Calculated properties

According to r2SCAN-D4/SMD//B3LYP-D4 with no outer waters, the aqueous conversion of [WOCl2(OH)(H2O)2] (distorted octahedral, doublet) to [WOCl2(OH)(H2O)] (square pyramidal, doublet) (balanced by liquid water) (remark: not checked against measurements) has a standard Gibbs energy change at 25 °C of 18.2 kJ/mol.